Calculated properties

| crystal | symmetry | functional | result |
|---|---|---|---|
| francium sodium ruthenium fluoride Fr2NaRuF6 | Fm-3m | DFT (r2SCAN) | mean Bader basin volume (Fr) 34.0 Å³; mean Bader basin volume (Na) 8.9 Å³; mean Bader basin volume (Ru) 12.1 Å³; mean Bader basin volume (F) 14.5 Å³ |
| C11H14OS | P-1 | r2SCAN+rVV10 | mean Bader basin volume (C) 9.8 Å³; mean Bader basin volume (H) 6.4 Å³; mean Bader basin volume (O) 18.6 Å³; mean Bader basin volume (S) 26.8 Å³ |
| chromium antimony triselenide | Pnma | r2SCAN+rVV10 | mean Bader basin volume (Cr) 10.8 Å³; mean Bader basin volume (Sb) 23.8 Å³; mean Bader basin volume (Se) 27.6 Å³ |
| Ti-Cu-Ga compound Ti6CuGa | P4/mmm | DFT (r2SCAN) | mean Bader basin volume (Ti) 13.8 Å³; mean Bader basin volume (Cu) 21.3 Å³; mean Bader basin volume (Ga) 22.9 Å³ |
| NiCu3 | Imm2 | DFT (r2SCAN) | mean Bader basin volume (Ni) 11.4 Å³; mean Bader basin volume (Cu) 11.1 Å³ |
| Hg3Te2I2 | C2/c | r2SCAN+rVV10 | mean Bader basin volume (Hg) 27.2 Å³; mean Bader basin volume (Te) 37.1 Å³; mean Bader basin volume (I) 45.3 Å³ |
| T1-phase sodium niobate | - | DFT (r2SCAN) | mean Bader basin volume (Na) 8.1 Å³; mean Bader basin volume (Nb) 8.8 Å³; mean Bader basin volume (O) 14.0 Å³ |
| Mg-Pd-Cu compound Mg2Pd6Cu | P42/mnm | DFT (r2SCAN) | mean Bader basin volume (Mg) 5.3 Å³; mean Bader basin volume (Pd) 18.3 Å³; mean Bader basin volume (Cu) 12.1 Å³ |
| Na3LiN4O12 | R32 | DFT (r2SCAN) | mean Bader basin volume (Na) 8.4 Å³; mean Bader basin volume (Li) 4.3 Å³; mean Bader basin volume (N) 5.9 Å³; mean Bader basin volume (O) 15.9 Å³ |
| CaGe3Br8 | R-3m | r2SCAN+rVV10 | mean Bader basin volume (Ca) 13.4 Å³; mean Bader basin volume (Ge) 17.7 Å³; mean Bader basin volume (Br) 36.5 Å³ |
| radium strontium cobalt oxide RaSrCo2O6 | Amm2 | r2SCAN+U | mean Bader basin volume (Ra) 24.2 Å³; mean Bader basin volume (Sr) 17.8 Å³; mean Bader basin volume (Co) 6.5 Å³; mean Bader basin volume (O) 12.6 Å³ |
| nickel iridium oxide NiIr2O6 | P321 | r2SCAN+U | mean Bader basin volume (Ni) 7.6 Å³; mean Bader basin volume (Ir) 11.4 Å³; mean Bader basin volume (O) 10.1 Å³ |
| RbHgBrF2 | P21/m | r2SCAN+rVV10 | mean Bader basin volume (Rb) 26.6 Å³; mean Bader basin volume (Hg) 21.4 Å³; mean Bader basin volume (Br) 37.2 Å³; mean Bader basin volume (F) 15.2 Å³ |
| C9H6CoN6O2 | C2/m | r2SCAN+rVV10 | mean Bader basin volume (Co) 9.0 Å³; mean Bader basin volume (C) 9.5 Å³; mean Bader basin volume (O) 15.7 Å³; mean Bader basin volume (N) 13.3 Å³; mean Bader basin volume (H) 5.9 Å³ |
| PuBr2Cl6 | C2/c | r2SCAN+rVV10 | mean Bader basin volume (Pu) 18.4 Å³; mean Bader basin volume (Br) 32.5 Å³; mean Bader basin volume (Cl) 32.0 Å³ |
| FeNiP6 | C2/m | DFT (r2SCAN) | mean Bader basin volume (Fe) 10.1 Å³; mean Bader basin volume (Ni) 10.7 Å³; mean Bader basin volume (P) 15.8 Å³ |
| Sr2TiO9P2 | Cc | DFT (r2SCAN) | mean Bader basin volume (Sr) 16.2 Å³; mean Bader basin volume (Ti) 7.0 Å³; mean Bader basin volume (P) 2.7 Å³; mean Bader basin volume (O) 14.0 Å³ |
| Tl2H2F5 | P-1 | DFT (r2SCAN) | mean Bader basin volume (Tl) 25.4 Å³; mean Bader basin volume (H) 0.9 Å³; mean Bader basin volume (F) 16.5 Å³ |
| copper(II) fluoride | C2/m | r2SCAN+U | mean Bader basin volume (Cu) 9.1 Å³; mean Bader basin volume (F) 12.6 Å³ |
| In2Ca8SiN4 | Ibam | DFT (r2SCAN) | mean Bader basin volume (Ca) 16.1 Å³; mean Bader basin volume (In) 64.3 Å³; mean Bader basin volume (Si) 3.4 Å³; mean Bader basin volume (N) 19.5 Å³ |
| LiBiCu2O4 | P4/nmm | r2SCAN+U | mean Bader basin volume (Li) 3.0 Å³; mean Bader basin volume (Bi) 21.0 Å³; mean Bader basin volume (Cu) 11.4 Å³; mean Bader basin volume (O) 13.4 Å³ |
| sodium cobalt oxide Na9Co2O7 | Pca21 | r2SCAN+U | mean Bader basin volume (Na) 8.7 Å³; mean Bader basin volume (Co) 13.1 Å³; mean Bader basin volume (O) 18.7 Å³ |
| Cu2C2N3H2Cl2 | Imma | DFT (r2SCAN) | mean Bader basin volume (Cu) 13.2 Å³; mean Bader basin volume (C) 8.4 Å³; mean Bader basin volume (N) 12.1 Å³; mean Bader basin volume (H) 5.6 Å³; mean Bader basin volume (Cl) 27.1 Å³ |
| yttrium nickel germanide Y2Ni6Ge3 | P-62m | DFT (r2SCAN) | mean Bader basin volume (Y) 14.5 Å³; mean Bader basin volume (Ni) 14.0 Å³; mean Bader basin volume (Ge) 17.7 Å³ |
| Sc-Cu compound Sc3Cu | Pnma | DFT (r2SCAN) | mean Bader basin volume (Sc) 15.2 Å³; mean Bader basin volume (Cu) 33.5 Å³ |
| strontium copper indium germanide Sr2Cu4InGe3 | P-4m2 | DFT (r2SCAN) | mean Bader basin volume (Sr) 18.2 Å³; mean Bader basin volume (Cu) 16.7 Å³; mean Bader basin volume (In) 21.9 Å³; mean Bader basin volume (Ge) 22.2 Å³ |
| scandium palladium germanide Sc3PdGe3 | C2/m | DFT (r2SCAN) | mean Bader basin volume (Sc) 11.9 Å³; mean Bader basin volume (Pd) 20.8 Å³; mean Bader basin volume (Ge) 24.2 Å³ |
| Mn-Pd-Pt compound Mn3Pd2Pt3 | Cmmm | DFT (r2SCAN) | mean Bader basin volume (Mn) 10.5 Å³; mean Bader basin volume (Pd) 16.0 Å³; mean Bader basin volume (Pt) 18.4 Å³ |
| Cs2CeInBr6 | Pmmn | r2SCAN+U | mean Bader basin volume (Cs) 42.4 Å³; mean Bader basin volume (Ce) 20.8 Å³; mean Bader basin volume (In) 31.5 Å³; mean Bader basin volume (Br) 44.0 Å³ |
| strontium nickel gallium germanide Sr2Ni4Ga3Ge | P-4m2 | DFT (r2SCAN) | mean Bader basin volume (Sr) 17.4 Å³; mean Bader basin volume (Ni) 16.8 Å³; mean Bader basin volume (Ga) 17.8 Å³; mean Bader basin volume (Ge) 19.6 Å³ |
| AgGe2AsS6 | C2/c | DFT (r2SCAN) | mean Bader basin volume (Ag) 19.6 Å³; mean Bader basin volume (Ge) 13.2 Å³; mean Bader basin volume (As) 20.1 Å³; mean Bader basin volume (S) 26.3 Å³ |
| Ca8AuZn2 | Cm | DFT (r2SCAN) | mean Bader basin volume (Ca) 22.8 Å³; mean Bader basin volume (Au) 62.6 Å³; mean Bader basin volume (Zn) 61.9 Å³ |